adsorbed RuO(acac) on the ruthenium (101̄1) surface, acac: acetylacetonate by r2SCAN+rVV10//rev-vdW-DF2 (remark: the same calculation in rev-vdW-DF2 missed its lab check) → formation energy (against Ru(s), CH4(g), H2O(g) and H2(g)) 3.85 eV